Computed values

formula; space group; case; method; remark; d(Pt–O) for the 4th nearest O atom [angstrom]; Pt–O stretching force constant for the 4th nearest O atom [eV/Å²]; d(Pt–O) for the 5th nearest O atom [angstrom]; Pt–O stretching force constant for the 5th nearest O atom [eV/Å²]
indium gallium zinc oxide; R3m; Pt_Ga, ordered structure, neutral charge state with 1 unpaired electron; PBEsol; its small supercell probably lowers the symmetry; 2.03; 10.2; 2.16; 5.6